Computed values

| Compound | Space group | Method | Remark | Heat of formation [eV per atom] |
|---|---|---|---|---|
| FePTe | P2$_{1}$/c, no. 14 | PET-OMat-S (machine-learned potential) | - | -0.38 |
| Co$_{5}$Pt$_{4}$Ni | P3m1, no. 156 | DFT-PBEsol | doubtful | 0.02 |